* SrTi<sub>2</sub>GeO<sub>6</sub> (P4/mmm): DFT (r2SCAN) formation energy per atom -2.78 eV per atom
* Mn<sub>2</sub>CoPtNi<sub>4</sub> (Pmm2): DFT (r2SCAN) (remark: doubtful: it includes the strain energy of another functional's geometry) formation energy per atom -0.22 eV per atom
* 33R-silicon carbide: PET-OMat-S (machine-learned potential) formation energy per atom -0.26 eV per atom [observed: SiC (cubic, beta, F-43m): formation enthalpy -65.3 kJ/mol (298.15 K)]
* MgZn3S2Se2 (Amm2): DFT (PBEsol) formation energy per atom -0.86 eV per atom
* Na<sub>3</sub>AuO<sub>3</sub> (P4<sub>2</sub>/mnm): DFT (PBEsol) formation energy per atom -1.13 eV per atom
* In2GaAs2Sb (P3m1): DFT (r2SCAN) (remark: doubtful: it includes the strain energy of another functional's geometry) formation energy per atom -0.29 eV per atom
* Zr<sub>2</sub>N<sub>2</sub>O (C2/m): DFT (PBEsol) formation energy per atom -2.24 eV per atom
* Sr<sub>2</sub>TiZrO<sub>6</sub> (P4/mmm): DFT (PBEsol) formation energy per atom -3.27 eV per atom
* Ba<sub>3</sub>ZrPb<sub>2</sub>O<sub>9</sub> (P4/mmm): WC (remark: doubtful: it includes the strain energy of another functional's geometry) formation energy per atom -2.36 eV per atom
* HfZr<sub>4</sub>N<sub>5</sub> (Immm): DFT (PBE) (remark: doubtful: it includes the strain energy of another functional's geometry) formation energy per atom -1.74 eV per atom
* AuCoAsO4 (P21/c): PBE+U formation energy per atom -1.25 eV per atom
* Ba<sub>2</sub>ZrRuO<sub>6</sub> (C2/m): MACE-MPA-0 (machine-learned potential) formation energy per atom -2.47 eV per atom
* HfTiCN (R3m): DFT (r2SCAN) (remark: doubtful: it includes the strain energy of another functional's geometry) formation energy per atom -1.56 eV per atom
* ZrSiC<sub>2</sub> (P3m1): DFT (PBEsol) formation energy per atom -0.03 eV per atom
* LuFeTe<sub>3</sub> (Pm-3m): DFT (PBE) formation energy per atom 0.01 eV per atom
* TiZrS<sub>4</sub> (P-3m1): PET-OMat-S (machine-learned potential) (remark: doubtful: it includes the strain energy of another functional's geometry) formation energy per atom -1.37 eV per atom
* L12 Pt3Zn (Pm-3m): DFT (r2SCAN) (remark: doubtful: it includes the strain energy of another functional's geometry) formation energy per atom -0.36 eV per atom
* Hf<sub>2</sub>Zr<sub>2</sub>CN<sub>3</sub> (P-6m2): PET-OMat-S (machine-learned potential) formation energy per atom -1.22 eV per atom
* MgCdSn2S4 (Amm2): DFT (PBE) formation energy per atom -0.60 eV per atom
* Al<sub>2</sub>NAs (P3m1): DFT-LDA formation energy per atom -0.69 eV per atom
* wurtzite mercury selenide: DFT (r2SCAN) (remark: doubtful) formation energy per atom -0.24 eV per atom [observed: HgSe (sphalerite, F-43m): formation enthalpy -59.413 kJ/mol (298 K)]
* Fe<sub>2</sub>PdNi (P3m1): DFT (PBEsol) formation energy per atom 0.09 eV per atom
* Li7Mn4CoO12 (C2): rSCAN (remark: not the ground state; doubtful: it includes the strain energy of another functional's geometry) formation energy per atom -2.18 eV per atom
* HfTi<sub>2</sub>VSi<sub>4</sub> (Pmm2): DFT (PBE) formation energy per atom -0.44 eV per atom
* CdGeCO (P3m1): DFT (r2SCAN) formation energy per atom 0.43 eV per atom
* Tb2Ni3In4Ga5 (Cmcm): DFT (PBE) formation energy per atom -0.35 eV per atom
* Ti3Ag (Pm-3n): PET-OMat-S (machine-learned potential) formation energy per atom 0.00 eV per atom
* Nb<sub>4</sub>NiSi<sub>3</sub> (I4/mcm): DFT (PBE) formation energy per atom -0.63 eV per atom
* Ti<sub>3</sub>Ga (I4/mmm): DFT (PBEsol) formation energy per atom -0.34 eV per atom
* TaNbC<sub>2</sub> (P4/mmm): DFT (PBE) (remark: doubtful: it includes the strain energy of another functional's geometry) formation energy per atom -0.63 eV per atom
* Tm<sub>2</sub>Pr<sub>3</sub>Fe<sub>2</sub> (C2/c): DFT (PBE) formation energy per atom 0.09 eV per atom
* Na3PAs2Cl2 (Fmm2): DFT (PBEsol) formation energy per atom -0.70 eV per atom